First-principles data

| formula | symmetry | system | theory | result |
|---|---|---|---|---|
| CdMgTe2 | Pmn2_1 | point defect Ni_Mg | HSE06 | (0/−1) level relative to the valence band maximum 1.39 eV; (0/−1) level's depth below the conduction band minimum 0.96 eV |
| ZnBi2F12 | P-1 | (011)-oriented surface, outermost layer F, subsurface F and F, from the bulk band edges | r2SCAN+rVV10 | electron affinity 8.4 eV |
| Ti3P-type Nb3Si | P4_2/n | neutral point defect Va_Nb, at (0.1, 0.23, 0.02), Wyckoff 8g, in the Nb-rich regime | r2SCAN | energy of formation 3.2 eV |
| RhTmGe | Pnma | (101)-oriented surface, outermost layer Tm2Ge, subsurface Rh | r2SCAN | surface formation energy 1.3 J/m^2 |